Simulation summary

formula	case	method	remark	result
isolated system of one neutral oxygen atom and one neutral krypton atom	lowest electronic state found, head-on collision, vs. center-of-mass energy	scalar-relativistic PBE0	not checked against measurements	classical turning point at 1 eV 2.047 Å; classical turning point at 3 eV 1.482 Å; classical turning point at 10 eV 1.259 Å; classical turning point at 30 eV 1.063 Å; classical turning point at 100 eV 0.844 Å; classical turning point at 300 eV 0.634 Å
isolated system of one neutral vanadium atom and one neutral bismuth atom	lowest electronic state found, head-on collision, vs. center-of-mass energy	scalar-relativistic Hartree-Fock	not checked against measurements; lacks spin-orbit coupling, which matters here	classical turning point at 1 eV 2.363 Å; classical turning point at 3 eV 2.133 Å; classical turning point at 10 eV 1.816 Å; classical turning point at 30 eV 1.509 Å; classical turning point at 100 eV 1.189 Å; classical turning point at 300 eV 0.908 Å
isolated system of one neutral molybdenum atom and one neutral rhenium atom	lowest electronic state found, head-on collision, vs. center-of-mass energy	scalar-relativistic MP2	not checked against measurements; lacks spin-orbit coupling, which matters here	classical turning point at 100 eV 1.146 Å
isolated system of one neutral tellurium atom and one neutral iridium atom	lowest electronic state found, head-on collision, vs. center-of-mass energy	scalar-relativistic LDA	not checked against measurements; lacks spin-orbit coupling, which matters here	classical turning point at 1 eV 1.834 Å; classical turning point at 3 eV 1.784 Å; classical turning point at 10 eV 1.668 Å; classical turning point at 30 eV 1.497 Å; classical turning point at 100 eV 1.254 Å
isolated system of one neutral hydrogen atom and one neutral cesium atom	lowest electronic state found, head-on collision, vs. center-of-mass energy	scalar-relativistic r2SCAN	not checked against measurements	classical turning point at 1000 eV 0.214 Å; classical turning point at 3000 eV 0.1138 Å
isolated system of one neutral aluminum atom and one neutral antimony atom	lowest electronic state found, head-on collision, vs. center-of-mass energy	scalar-relativistic LDA	not checked against measurements	classical turning point at 1000 eV 0.539 Å
isolated system of one neutral helium atom and one neutral tin atom	lowest electronic state found, head-on collision, vs. center-of-mass energy	scalar-relativistic Hartree-Fock	not checked against measurements	classical turning point at 1 eV 1.830 Å; classical turning point at 3 eV 1.507 Å; classical turning point at 10 eV 1.200 Å; classical turning point at 30 eV 0.946 Å; classical turning point at 100 eV 0.674 Å; classical turning point at 300 eV 0.4565 Å
an isolated pair of neutral S and Y atoms	lowest electronic state found, head-on collision, by centre-of-mass energy	scalar-relativistic Hartree-Fock	not checked against measurements	classical turning point at 1000 eV 0.532 Å; classical turning point at 3000 eV 0.3575 Å
isolated system of one neutral zinc atom and one neutral molybdenum atom	lowest electronic state found, head-on collision, vs. center-of-mass energy	scalar-relativistic Hartree-Fock	not checked against measurements	classical turning point at 1000 eV 0.610 Å; classical turning point at 3000 eV 0.4329 Å
isolated system of one neutral sodium atom and one neutral nickel atom	lowest electronic state found, head-on collision, vs. center-of-mass energy	scalar-relativistic ωB97M-V	not checked against measurements	classical turning point at 1000 eV 0.4212 Å; classical turning point at 3000 eV 0.2776 Å
an isolated pair of neutral Na and Mo atoms	lowest electronic state found, head-on collision, by centre-of-mass energy	scalar-relativistic PBE0	not checked against measurements	classical turning point at 1 eV 2.150 Å; classical turning point at 3 eV 1.899 Å; classical turning point at 10 eV 1.565 Å; classical turning point at 30 eV 1.266 Å; classical turning point at 100 eV 0.956 Å; classical turning point at 300 eV 0.700 Å
isolated system of one neutral germanium atom and one neutral zirconium atom	lowest electronic state found, head-on collision, vs. center-of-mass energy	scalar-relativistic LDA	not checked against measurements	classical turning point at 1000 eV 0.614 Å; classical turning point at 3000 eV 0.4348 Å
an isolated pair of neutral Mo and Os atoms	lowest electronic state found, head-on collision, by centre-of-mass energy	scalar-relativistic r2SCAN	not checked against measurements	classical turning point at 300 eV 0.945 Å; classical turning point at 1000 eV 0.718 Å; classical turning point at 3000 eV 0.528 Å
isolated system of one neutral helium atom and one neutral mercury atom	lowest electronic state found, head-on collision, vs. center-of-mass energy	scalar-relativistic MP2	not checked against measurements	classical turning point at 1 eV 1.980 Å; classical turning point at 3 eV 1.617 Å; classical turning point at 10 eV 1.247 Å; classical turning point at 30 eV 0.961 Å; classical turning point at 100 eV 0.689 Å; classical turning point at 300 eV 0.486 Å
isolated system of one neutral germanium atom and one neutral rubidium atom	lowest electronic state found, head-on collision, vs. center-of-mass energy	scalar-relativistic CCSD(T)	not checked against measurements	classical turning point at 1000 eV 0.612 Å; classical turning point at 3000 eV 0.4268 Å
isolated system of one neutral nickel atom and one neutral molybdenum atom	lowest electronic state found, head-on collision, vs. center-of-mass energy	scalar-relativistic MP2	not checked against measurements; less sure, as one determinant describes the pair poorly	classical turning point at 100 eV 1.012 Å; classical turning point at 300 eV 0.803 Å